Calculations on the reaction O-H* + Hf(NEtMe)4 → O-Hf(NEtMe)3* + HNEtMe (Hf(NEtMe)4 = tetrakis(ethylmethylamido)hafnium) at a full inhibitor layer of butylphosphonic acid (bound by BuPO3H2 + OH* → PC4H10O3* + H2O; 3.3 per nm²) on amorphous HfO2 with 6.7 OH per nm² (1.19 nm² cell, gas at 10 Pa) with transition-state theory on ωB97M-V//r²SCAN+rVV10 (remark: not checked against measurements; a structure isn't fully relaxed; from a constrained structure, not a true saddle; one patch of a glass that a learned potential made; other bonds change too; the final products' energy is unknown; with estimated vibrations) yield a log10 of the net rate per site in s⁻¹, ignoring competing reactions (150 °C) of -46.7, a log10 of the net rate per site in s⁻¹, ignoring competing reactions (250 °C) of -39.2 and a log10 of the net rate per site in s⁻¹, ignoring competing reactions (350 °C) of -34.1.
Calculations on a B_Si-Cu_i pair in quartz (silica) [P3_221] (ground-state structure at each charge state q) with HSE06 (remark: not checked against measurements) yield a lowest principal value of the elastic dipole (positive if it expands the crystal) (charge 0) of -3.3 eV, a middle principal value of the elastic dipole (positive if it expands the crystal) (charge 0) of -2.2 eV and a highest principal value of the elastic dipole (positive if it expands the crystal) (charge 0) of 1.9 eV.
With PBEsol, we obtain for O impurity atom in an interstitial site of the asymmetric 33.6° Σ33 (-2 -13 5)/(-3 -3 2) GB in bcc Mo (rank 18 among 90 sites, lowest MLIP energy first, solute density 0.72 nm⁻²) (remark: not checked against measurements) a segregation energy from its most stable site in bulk Mo (negative if bound) of -2.00 eV.
Calculations on (diisopropylamino)silane adsorbed on a full inhibitor layer of (dimethylamino)trimethylsilane (bound by SiMe3(NMe2) → SiC5H14N* + ½ H2; 2.0 per nm²) on clean (110) facet of W (in-plane cell area 1.48 nm²) with transition-state theory on r²SCAN+rVV10 (remark: not checked against measurements; the inhibitors move aside, over an unknown barrier; with estimated vibrations) yield a Arrhenius activation energy of molecular desorption (250 °C) of 1.28 eV, a log10 of the prefactor of molecular desorption in s⁻¹ (250 °C) of 18.7, a log10 of the rate constant of molecular desorption in s⁻¹ (150 °C) of 3.5, a log10 of the rate constant of molecular desorption in s⁻¹ (250 °C) of 6.4 and a log10 of the rate constant of molecular desorption in s⁻¹ (350 °C) of 8.4.